Calculated properties

| crystal | symmetry | theory | result |
|---|---|---|---|
| AlGaSb2 | P-4m2 | DFT-PBE | bulk modulus 47 GPa |
| CoCuSi2 | Pmn21 | MACE-MPA-0 (machine-learned potential) | volume 12.5 Å³/atom |